Calculated properties

Calculations on GaYO₃ in #161 with DFT (r2SCAN) (remark: doubtful: it includes the strain energy of another functional's geometry) yield an energy of mixing from Y2O3 and Ga2O3 in the R-3c structure of 0.157 meV/atom.
Calculations on GaY₃O₆ in #146 with PBE0 (remark: doubtful: it includes the strain energy of another functional's geometry) yield an energy of mixing from Y2O3 and Ga2O3 in the R-3c structure of 57.88 meV/atom.